DFT results

Calculations on Ta$_2$NbMoSe$_8$ (space group Imm2) (+2.4% biaxial strain in the (010) plane) with PBE+D3(BJ) yield a cell length a of 3.471 Å, a b lattice parameter of 24.98 Å, a lattice constant c of 6.014 Å, a density of 7.529 g/cc, an average distance from each atom to its closest neighbor of 2.587 Å and a min. Mo–1NN distance of 2.560 Å.
With PBE, we obtain for AgPd$_2$FeO$_4$ (space group C2/m) (-3% biaxial strain in the (001) plane, other dimensions held) a magnetization M of 0.22 μB/atom.
Calculations on Hf$_3$Nb$_2$Al$_3$ (space group P6$_3$/mcm) with PBEsol yield an atomic volume of 18.4 A^3/atom.
Calculations on Cr$_2$SeO$_5$ (space group C2/m) with PBE+U yield a maximum local spin moment of 3.710 μ_B.
Calculations on YScV2O6 (space group P-3m1) with PBEsol (remark: doubtful: it includes the strain energy of another functional's geometry) yield a formation energy from the elements of -2.91 eV per atom.
Calculations on La4HfZr2O12 (space group R-3) (+1% uniaxial strain along [11-20]) with PBE yield an effective mass of electrons of 1.32 mₑ.
Calculations on Zr$_5$AlSiC$_3$ (space group R3m) with SevenNet-l3i5 (machine-learned potential) yield an elastic stiffness constant C$_{44}$ of 90.90 GPa, a ν (Hill average) of 0.261, a polycrystalline longitudinal elastic wave velocity v$_l$ of 6.729 km s⁻¹, an isotropic aggregate V$_S$ of 3.826 km s⁻¹ and an elastic Debye temperature θ$_D$ of 500.4 K.
Calculations on melilite-type Ba$_2$CdGe$_2$O$_7$ (on the lattice of Ba2ZnGe2O7) with PBEsol yield a computed energy gap of 2.99 eV.